ZnCuZr4 (space group P4/mcc) was studied in DFT (r2SCAN), where its field gradient Vzz (Zr) equals -8.09 ×10²¹ V/m², its field gradient's asymmetry (Zr) equals 0.86, its quadrupole coupling size (Zr) equals 34.4 MHz, its highest NQR line (Zr) equals 9.32 MHz, its field gradient Vzz (Cu) equals 1.57 ×10²¹ V/m² and its field gradient's asymmetry (Cu) equals 0.00.
Within r2SCAN+rVV10, InCdIBr4 (space group C2/m) is found to have a field gradient Vzz (Cd) of -2.80 ×10²¹ V/m², a field gradient's asymmetry (Cd) of 0.64, a field gradient Vzz (In) of 12.4 ×10²¹ V/m², a field gradient's asymmetry (In) of 0.89, a quadrupole coupling size (In) of 231 MHz and a highest NQR line (In) of 35.9 MHz.
Within DFT (r2SCAN), OsCdPb2O6 (space group P21/c) is found to have a field gradient Vzz (Pb) of -12.0 ×10²¹ V/m², a field gradient's asymmetry (Pb) of 0.42, a field gradient Vzz (Cd) of -2.50 ×10²¹ V/m² and a field gradient's asymmetry (Cd) of 0.53.
Fe2Rb3S4 (space group Pnma) was studied in r2SCAN+rVV10, where its field gradient Vzz (Fe) equals 8.58 ×10²¹ V/m² and its field gradient's asymmetry (Fe) equals 0.27.
GaAg2BaSe4 (space group I222) was studied in r2SCAN+rVV10, where its field gradient Vzz (Ga) equals 1.10 ×10²¹ V/m², its field gradient's asymmetry (Ga) equals 0.55, its quadrupole coupling size (Ga) equals 4.56 MHz, its highest NQR line (Ga) equals 2.39 MHz, its field gradient Vzz (Se) equals -25.5 ×10²¹ V/m² and its field gradient's asymmetry (Se) equals 0.21.
Cr2GaMnTe6 (space group R3) was studied in r2SCAN+rVV10, where its field gradient Vzz (Mn) equals 0.31 ×10²¹ V/m², its field gradient's asymmetry (Mn) equals 0.00, its quadrupole coupling size (Mn) equals 2.45 MHz, its highest NQR line (Mn) equals 0.735 MHz, its field gradient Vzz (Ga) equals 1.82 ×10²¹ V/m² and its field gradient's asymmetry (Ga) equals 0.00.
MnB2H8 (space group I41/acd) was studied in DFT (r2SCAN), where its field gradient Vzz (Mn) equals -0.173 ×10²¹ V/m², its field gradient's asymmetry (Mn) equals 0.00, its quadrupole coupling size (Mn) equals 1.38 MHz, its highest NQR line (Mn) equals 0.414 MHz, its field gradient Vzz (B) equals 0.41 ×10²¹ V/m² and its field gradient's asymmetry (B) equals 0.06.
Within DFT (r2SCAN), Ga2Ru2LaB (space group P4/mmm) is found to have a field gradient Vzz (La) of -14.7 ×10²¹ V/m², a field gradient's asymmetry (La) of 0.00, a quadrupole coupling size (La) of 73.3 MHz, a highest NQR line (La) of 15.7 MHz, a field gradient Vzz (Ru) of -7.15 ×10²¹ V/m² and a field gradient's asymmetry (Ru) of 0.11.